rev-vdW-DF2 run on ring-C6 adsorbed on Rh(111), ring-C6: a ring of bare carbon atoms finished: d(C_ads–Rh_surf), shortest = 2.01 Å, longest C–C bond in the adsorbed species = 1.45 Å
rev-vdW-DF2 run on ring-C6 adsorbed on Al/Rh-terminated RhAl(110), ring-C6: a ring of bare carbon atoms finished: d(C_ads–Rh_surf), shortest = 2.09 Å, d(C_ads–Al_surf), shortest = 2.04 Å, longest C–C bond in the adsorbed species = 1.44 Å